DFT results

the gas-phase dissociation SiF3(StBu) → SiF2(StBu) + F was studied in r2SCAN-D4//ωB97X-D3(BJ) (remark: not checked against measurements), where its bond dissociation energy at 0 K equals 6.71 eV.